DFT results

Formula & Space group & Functional & Remark & Energy of mixing ΔE$_{mix}$ (reference states: Na$_2$Se and K$_2$Se, both in space group Fm$\bar{3}$m) [meV per atom] \\
\hline
KNaSe & F-43m & HSE06 & doubtful: it includes the strain energy of another functional's geometry & 56.47 \\